Simulation summary

germanium oxide [C2/m, No. 12], uniaxial strain ∥ [001]: +1%; r²SCAN; conduction-band effective mass: 0.53 m_e
Ca1 Cd1 H1 P1 [R-3m, No. 166]; AM05; conduction-band effective mass: 0.48 m_e
B4 C1 Cl6 O1 [R3m, No. 160]; optB88-vdW; conduction-band effective mass: 2.77 m_e
Mg6S5Te [R3]; r²SCAN; conduction-band effective mass: 0.27 m_e
Al5 As2 In2 P5 [R3m, No. 160]; GGA-PBEsol; conduction-band effective mass: 0.36 m_e
C$_{14}$H$_{14}$Cl$_{2}$N$_{2}$O$_{4}$Pt [C2/c, No. 15], pressure: 4.5 GPa; r2SCAN+D3(BJ); conduction-band effective mass: 3.20 m_e
S2 Se4 W3 [P3m1, No. 156], uniaxial strain ∥ [11-20]: +0.5%; rev-vdW-DF2; conduction-band effective mass: 0.43 m_e
BaSrSbBr [R3m]; r2SCAN+rVV10+SOC; conduction-band effective mass: 0.41 m_e
C1 Cl3 F3 Ge1 [C2/m, No. 12]; HSE06+D3 (remark: doubtful); conduction-band effective mass: 2.35 m_e
β-copper(I) aluminate; LAK; conduction-band effective mass: 0.48 m_e
F1 O4 Se1 Tl3 [I4/mcm, No. 140]; r²SCAN (remark: doubtful: two programs disagree under PBEsol); conduction-band effective mass: 0.52 m_e
MgIn2Se2S2 [C2]; GGA-PBEsol; conduction-band effective mass: 0.16 m_e
C$_{4}$H$_{8}$N$_{2}$O$_{4}$ [C2/m, No. 12], under +3.6% shear between [100] and [010]; GLLB-SC (remark: doubtful); conduction-band effective mass: 2.28 m_e
Cu2CdSnSeS3 [P1]; r²SCAN (remark: doubtful: the gap is so narrow that the bands may be inverted); conduction-band effective mass: 0.06 m_e
C$_{24}$H$_{16}$ [P2$_{1}$, No. 4], pressure: 4 GPa; HSE06+D3(BJ); conduction-band effective mass: 1.67 m_e
C$_{2}$H$_{4}$N$_{2}$Se$_{2}$ [P2$_{1}$/c, No. 14]; HSE06+D3; conduction-band effective mass: 1.05 m_e